First-principles data

r²SCAN predicts that the 36 Zn atoms in In-Ga-Zn oxide (amorphous, 1:1:2 metal atomic ratio) (defect-free, quenched sample 1) (remark: not checked against measurements; a learned potential made the glass) has an rms deviation of per-atom initial-state Zn 1s shifts from their mean of 0.25 eV, a lowest Zn 1s binding energy relative to the mean over Zn atoms (initial state) of -0.45 eV and a maximum initial-state Zn 1s binding-energy shift relative to the mean over these atoms of 0.80 eV.

r²SCAN gives the 36 Zn atoms in In-Ga-Zn oxide (amorphous, 5:1:6 metal atomic ratio) (defect-free, quenched sample 2) (remark: not checked against measurements; a learned potential made the glass) an rms deviation of per-atom initial-state Zn 1s shifts from their mean of 0.26 eV, a lowest Zn 1s binding energy relative to the mean over Zn atoms (initial state) of -0.67 eV and a maximum initial-state Zn 1s binding-energy shift relative to the mean over these atoms of 0.37 eV.

r²SCAN predicts that the 54 Zn atoms in non-crystalline In-Zn oxide of metal composition In:Zn = 1:3 (defect-free, quenched sample 1) (remark: not checked against measurements; a learned potential made the glass) has an rms deviation of per-atom initial-state Zn 1s shifts from their mean of 0.27 eV, a lowest Zn 1s binding energy relative to the mean over Zn atoms (initial state) of -0.49 eV and a maximum initial-state Zn 1s binding-energy shift relative to the mean over these atoms of 0.56 eV.

r²SCAN gives the 28 Zn atoms in amorphous In-Ga-Zn oxide (In:Ga:Zn = 2:1:2) (defect-free, quenched sample 1) (remark: not checked against measurements; a learned potential made the glass) an rms deviation of per-atom initial-state Zn 1s shifts from their mean of 0.19 eV, a lowest Zn 1s binding energy relative to the mean over Zn atoms (initial state) of -0.36 eV and a maximum initial-state Zn 1s binding-energy shift relative to the mean over these atoms of 0.32 eV.

r²SCAN predicts that the 24 Zn atoms in a-InGaZnO$_4$ obtained at a quenching rate of 3 K ps⁻¹ (defect-free, quenched sample 7) (remark: not checked against measurements; a learned potential made the glass) has an rms deviation of per-atom initial-state Zn 1s shifts from their mean of 0.26 eV, a lowest Zn 1s binding energy relative to the mean over Zn atoms (initial state) of -0.63 eV and a maximum initial-state Zn 1s binding-energy shift relative to the mean over these atoms of 0.46 eV.

r²SCAN gives the 36 Zn atoms in amorphous In-Ga-Zn oxide (In:Ga:Zn = 2:1:3) (defect-free, quenched sample 2) (remark: not checked against measurements; a learned potential made the glass) an rms deviation of per-atom initial-state Zn 1s shifts from their mean of 0.26 eV, a lowest Zn 1s binding energy relative to the mean over Zn atoms (initial state) of -0.48 eV and a maximum initial-state Zn 1s binding-energy shift relative to the mean over these atoms of 0.80 eV.

r²SCAN gives the 12 Zn atoms in In-Ga-Zn oxide (amorphous, 4:1:1 metal atomic ratio) (defect-free, quenched sample 2) (remark: not checked against measurements; a learned potential made the glass) an rms deviation of per-atom initial-state Zn 1s shifts from their mean of 0.30 eV, a lowest Zn 1s binding energy relative to the mean over Zn atoms (initial state) of -0.41 eV and a maximum initial-state Zn 1s binding-energy shift relative to the mean over these atoms of 0.73 eV.

r²SCAN gives the 60 Zn atoms in non-crystalline Ga-Zn oxide of metal composition Ga:Zn = 1:5 (defect-free, quenched sample 1) (remark: not checked against measurements; a learned potential made the glass) an rms deviation of per-atom initial-state Zn 1s shifts from their mean of 0.31 eV, a lowest Zn 1s binding energy relative to the mean over Zn atoms (initial state) of -0.60 eV and a maximum initial-state Zn 1s binding-energy shift relative to the mean over these atoms of 1.02 eV.